First-principles data

Task: estimate the DFT (r2SCAN) result for BaRhSbO6 (space group P312).
Answer: K/G 2.51, longitudinal wave speed c$_L$ 5.13 km/s, transverse acoustic velocity 2.62 km/s, average sound velocity 2.93 km/s, Debye temperature θ$_D$ 351 K and minimal lattice thermal conductivity (k$_{min}$) 0.93 W/(m K)

Q: What does DFT (r2SCAN) give for Pd4CuAl3 (space group P4/mmm)?
A: The number of electrons in occupied 4d states per Pd atom is 9.4, the occupied Pd 4d band center relative to the Fermi level is -3.90 eV, the number of electrons in occupied 3d states per Cu atom is 9.8, the occupied Cu 3d band center relative to the Fermi level is -2.43 eV, the number of electrons in occupied 3p states per Al atom is 2.2 and the occupied Al 3p band center relative to the Fermi level is -4.29 eV.

Task: estimate the DFT (r2SCAN) result for Ba$_2$In$_3$Pd$_4$Sn (space group P-4m2).
Answer: plasma frequency 4.05 eV, √⟨v_F²⟩ 5.46 ×10⁵ m/s, interconnect figure of merit ρλ 17.2 ×10⁻¹⁶ Ω m², minimum plasma energy ħω_p 2.77 eV, plasma frequency along the direction where it is highest 4.56 eV and electrical resistivity times electron mean free path (ρ·λ) for transport along the best axis 13.5 ×10⁻¹⁶ Ω m²

Task: estimate the DFT (r2SCAN) result for TiNiAg (space group I4mm).
Answer: minimum titanium–nickel bond distance d$_{min}$ 2.51 Å and minimum titanium–silver bond distance d$_{min}$ 2.69 Å

Task: estimate the DFT (r2SCAN) result for BaCs$_2$Pb$_4$ (space group Cmcm).
Answer: N(E$_F$) including spin-orbit coupling 0.20 per eV per atom

Task: estimate the DFT (r2SCAN) result for MnO$_5$Pa (space group C2/c).
Answer: magnetic moment per atom 0.3 μ_B/atom

Q: What does DFT (r2SCAN) give for Ge$_5$La$_2$Mn$_3$ (space group Ibam)?
A: The ⟨q$_{Bader}$⟩(La) is 1.46 e, the ⟨q$_{Bader}$⟩(Mn) is 0.41 e and the ⟨q$_{Bader}$⟩(Ge) is -0.83 e.

Q: What does DFT (r2SCAN) give for CuNbSi$_2$ (space group P4/nmm)?
A: The plasma frequency is 2.22 eV, the √⟨v_F²⟩ is 3.98 ×10⁵ m/s, the interconnect figure of merit ρλ is 45.7 ×10⁻¹⁶ Ω m², the minimum plasma energy ħω_p is 2.12 eV, the plasma frequency along the direction where it is highest is 2.42 eV and the electrical resistivity times electron mean free path (ρ·λ) for transport along the best axis is 41.4 ×10⁻¹⁶ Ω m².

Q: What does DFT (r2SCAN) give for AlLaRu (space group Pnma)?
A: The CIE L* is 81, the CIELAB red-green coordinate a* is 1, the CIELAB yellow-blue coordinate b* is 1 and the C* is 1.

Task: estimate the r2SCAN+rVV10 shifted to the HSE06 gap result for Ac$_3$N$_2$Sb (space group Cmcm).
Answer: index of refraction along a at a wavelength of 589 nm 4.44, index of refraction for b-polarized light (589 nm) 3.68 and c-axis refractive index at 589 nm 4.98

Task: estimate the r2SCAN+rVV10 result for BaAgAsSe3 (space group C2/m).
Answer: number of electrons in occupied 4d states per Ag atom 9.8, VBM-referenced center of mass of the occupied Ag 4d partial DOS -3.57 eV, number of electrons in occupied 5p states per Ba atom 6.0, VBM-referenced center of mass of the occupied Ba 5p partial DOS -13.25 eV, number of electrons in occupied 4s states per As atom 1.8 and VBM-referenced center of mass of the occupied As 4s partial DOS -11.00 eV

Task: estimate the DFT (r2SCAN) result for GaIr$_2$Li$_2$SiTi$_2$ (space group P-4m2).
Answer: CIE L* 78, CIELAB red-green coordinate a* -2, CIELAB yellow-blue coordinate b* -4 and C* 4

Task: estimate the DFT (r2SCAN) result for AgGa$_4$Ir (space group Cmmm).
Answer: energy width ΔE of the hyperbolic window 0.00 eV and average interband ε₂ between 800 and 2500 nm 23

Q: What does DFT (r2SCAN) give for Al$_4$LaZr (space group F-43m)?
A: The electric field gradient V$_{zz}$ at La is 0.00 ×10²¹ V/m², the electric field gradient V$_{zz}$ at Zr is 0.00 ×10²¹ V/m², the electric field gradient V$_{zz}$ at Al is 0.97 ×10²¹ V/m², the electric field gradient asymmetry η at the aluminum nucleus is 0.00, the Al quadrupolar coupling magnitude is 3.44 MHz and the highest NQR transition frequency for Al is 1.03 MHz.

Q: What does DFT (r2SCAN) give for FrH$_4$K (space group P1)?
A: The m*$_{DOS}$ (electrons) is 2.0 m_0, the N$_c$ at 300 K is 6.9e+19 per cm³, the energy offset of the second conduction band from the first is 0.44 eV, the m$_h$ is 2.1 m_0, the hole DOS effective mass is 3.0 m_0 and the 300 K effective density of valence-band states N$_V$ is 1.3e+20 per cm³.

Q: What does r2SCAN+rVV10 shifted to the HSE06 gap give for C9H11N3O3S2 (space group P-1)?
A: The principal refractive index at 589 nm (31° from b) is 1.61, the refractive index at 35° from [001] at a wavelength of 589 nm is 1.91 and the refractive index for 589 nm light polarised at an angle of 47° to the a-axis is 2.04.